DFT results

1. Sr5Ge3 (I4/mcm, tetragonal), gallium-for-germanium substitution (8-fold site), 1/12 substitution: r2SCAN a-axis lattice constant 8.152 Å, c-axis length 15.94 Å, avg. dopant–NN distance (8 neighbors) 3.511 Å, volumetric strain based on volume per atom 0.706 %
2. Ca2Al3Si4 (P21): PBEsol a-axis lattice constant 5.627 Å, b 7.908 Å, c-axis length 7.906 Å
3. ordered In0.5Al0.5Sb (R3m, rhombohedral), germanium-for-indium substitution, in-plane biaxial strain of -1%, (0001) orientation (pseudocubic {111}), 1-in-7 substitution: PBEsol a-axis lattice constant 4.440 Å, c-axis length 22.14 Å, avg. dopant–NN distance (4 neighbors) 2.689 Å, volumetric strain based on volume per atom 0.290 %
4. CaNiGe (P4/nmm, tetragonal), indium-for-germanium substitution, 1/8 substitution: r2SCAN a-axis lattice constant 4.189 Å, c-axis length 6.695 Å, avg. dopant–NN distance (4 neighbors) 2.645 Å, volumetric strain based on volume per atom 2.619 %
5. Sc4Pt2Ag (R-3m, rhombohedral): PBEsol a-axis lattice constant 4.623 Å, c-axis length 22.18 Å, volumetric mass density 8.226 g/cm³, mean nearest-neighbor separation 2.755 Å, minimum interatomic distance 2.717 Å
6. TiWCoNi (Pmmm, orthorhombic): r2SCAN a-axis lattice constant 3.610 Å, b 3.668 Å, c-axis length 3.889 Å, volumetric mass density 11.26 g/cm³, mean nearest-neighbor separation 2.574 Å, average nearest-neighbor distance around Ni (CN = 12) 2.633 Å
7. ordered Sn0.4375Ge0.375Si0.1875 (Pm, monoclinic): r2SCAN a-axis lattice constant 5.951 Å, b 4.245 Å, c-axis length 17.27 Å
8. Sc2SbSe (R-3m, rhombohedral), tantalum-for-scandium substitution, 1/14 substitution: r2SCAN a-axis lattice constant 3.990 Å, c-axis length 19.65 Å, avg. dopant–NN distance (6 neighbors) 2.802 Å, volumetric strain based on volume per atom -1.223 %